With PBEsol, we obtain for Al5GeH18 (Cm) (middle pair) a theoretical widest gap near the Fermi level of 1.048 eV and a theoretical gap between filled and empty levels of 1.048 eV.
With EAM (force field), we obtain for Al4Ni5Cu7 (P-43m) a volume of 12.9 Å³ per atom.
Calculations on Zr2Ti2NbN5 (C2/m) with PW91 (remark: doubtful: it includes the strain energy of another functional's geometry) yield an energy of formation of -1.83 eV per atom.
With HSE06, we obtain for hexagonal-diamond Ge(10-10) (H-terminated 13.9 Å slab) an electron affinity of 3.45 eV.